Calculated properties

When an iron-on-molybdenum substitution (site 4 of 4) in ordered MoS1.5Te0.5 in Pmm2 (1 out of 8) is calculated with r2SCAN+rVV10, the substitution energy is 3.15 eV.
We ran r2SCAN on a neutral hydrogen vacancy defect in AcLiSbH in P3m1 (32-atom supercell) and found that its net spin moment of the cell is 1 μB and its largest spin moment on one atom is 0.039 μB.
When CoIr2Sc3 in P-3m1 is calculated with r2SCAN, the transverse speed of sound in a polycrystal is 2.731 km/s and the elastic Debye temperature is 357.5 K.
When the (10-10) surface of AgIn in P6/mmm (18.1 Å film) is calculated with HSE06, the work function is 4.00 eV.
We ran r2SCAN+rVV10 on the (100) face of Zn2MnN3 in Cmc2_1 (14.1 Å thick film) (remark: not the ground state; doubtful: it includes the strain energy of another functional's geometry) and found that its surface energy is 1.40 J/m².
We ran r2SCAN on the (110) face of Rh5ScMg4 in P4/mmm (4.4 Å thick film) and found that its work function is 3.90 eV.
When the (110) surface of Cs3Au2Br in P4/mmm (8.9 Å film) is calculated with r2SCAN, the calculated band gap is 2.40 eV.
We ran HSE12s on the (100) face of Fe2LuSi2 in I4/mmm (7.7 Å thick film) (remark: doubtful: it includes the strain energy of another functional's geometry) and found that its surface energy is -0.66 J/m².
When a neutral silver vacancy defect (7-fold site) in Ag2H2OFI in P2_1 (28-atom supercell) is calculated with MGGAC, the calculated widest gap near the Fermi level is 2.259 eV and the calculated gap between filled and empty levels is 0.000 eV.
When the (11-20) face of Ga4InNAs4 in R3m (7.8 Å thick film) is calculated with PBEsol, the electron affinity is 4.23 eV.
We ran HISS on a (10-10)-cut slab of Ir3Ti4 (thickness ≈ 13 Å) and found that its work function is 3.71 eV.
We ran HSE06 on the (110) face of Sn6Au3NiPd2 in C2/m (12.1 Å thick film) (remark: doubtful: it includes the strain energy of another functional's geometry) and found that its surface energy is 0.92 J/m².
We ran LAK on Hg substituting for Al in fluorite-type PtAl2 in Fm-3m (1 in 16) (remark: doubtful: it includes the strain energy of another functional's geometry) and found that its substitution energy is 2.59 eV.
When the (001) face of Ga2Au8Sc in P-1 (14.8 Å thick film) is calculated with r2SCAN, the calculated band gap is 0.00 eV.
We ran TASK on Li2MgGeTe4 in I-4 and found that its calculated widest gap near the Fermi level is 1.958 eV and its calculated gap between filled and empty levels is 1.958 eV.
We ran r2SCAN+SOC on the (100) face of Mo13V2 in P-1 (10.2 Å thick film) and found that its calculated band gap is 0.00 eV.
We ran r2SCAN+rVV10 on the (110) surface of CaAuAgIn in F-43m (9.8 Å film) (remark: doubtful: it includes the strain energy of another functional's geometry) and found that its surface energy is 0.88 J/m².
When the (100) face of TiSiNbGe3 in C2 (8.6 Å thick film) is calculated with r2SCAN, the mean distance to the nearest neighbour is 2.600 Å, the distance between the film's outermost nuclei is 7.033 Å and the shortest distance between two atoms is 2.554 Å.
We ran BEEF-vdW on half-Heusler RhTiSb and found that its bulk modulus is 135 GPa.
When a neutral thallium vacancy defect in CsCl-type TlSm (Sm-rich limit, 32-atom supercell) is calculated with r2SCAN, the formation energy is 0.38 eV.
When calcium silicon nitride in I-42d is calculated with r2SCAN+D3(BJ)-ATM, the hole mass (harmonic mean over directions) is 1.303 m_e.
We ran WC on AlPt2 in Pnma and found that its density of states within about 0.4 eV of the Fermi level is 0.368 states/eV per atom.
We ran HISS+SOC on the (001) surface of TaNb2 in I4/mmm (14.8 Å film) and found that its calculated band gap is 0.00 eV.
When a gallium-on-hafnium substitution (6-fold site) in TaHf2S5Te in P3m1 (1 out of 8) is calculated with r2SCAN+D3(BJ), the lattice constant a is 3.575 Å, the lattice constant c is 17.96 Å, the mean distance from the doped site to its 6 nearest neighbours is 2.478 Å and the change in volume per atom is -1.624 %.
When yttrium scandate in Pnma is calculated with HSE06, the lattice constant a is 5.693 Å, the lattice constant b is 7.917 Å and the lattice constant c is 5.412 Å.
We ran r2SCAN on the (010) face of ordered AlAs0.6Sb0.4 in Imm2 (10.4 Å thick film) and found that its calculated smallest direct gap is 1.326 eV.
When the (010) surface of Sr3Zn3Ga in P-1 (11.1 Å film) is calculated with PBEsol, the mean distance to the nearest neighbour is 2.835 Å, the distance between the film's outermost nuclei is 9.042 Å and the shortest distance between two atoms is 2.551 Å.
We ran HSE06 on a neutral O vacancy (next to 3 Mg and 1 Sn) in Mg4SnSiO8 in C2/m (28-atom cell, from the pure elements) and found that its formation energy is 4.57 eV.
When a neutral hydrogen interstitial defect in IrWNb6 in Amm2 (32-atom cell, chemical potentials of the pure elements) is calculated with N12 (remark: doubtful: it includes the strain energy of another functional's geometry), the formation energy is -0.12 eV.
When a neutral yttrium antisite on the cobalt site in Co4TaYB4 in P4/mmm (40-atom cell, chemical potentials of the pure elements) is calculated with HSE06 (remark: doubtful: it includes the strain energy of another functional's geometry), the formation energy is 5.22 eV.
When K2TaRuO6 in Fm-3m is calculated with PBEsol (remark: not the ground state), the density of states within about 0.4 eV of the Fermi level is 0.411 states/eV per atom, the spin polarisation near the Fermi level is 14.52 % and the largest spin moment on one atom is 0.819 μB.
We ran PBEsol on a neutral fluorine interstitial defect in In5ZnTe8 in C2 (28-atom supercell) and found that its density of states within about 0.4 eV of the Fermi level is 0.280 states/eV per atom.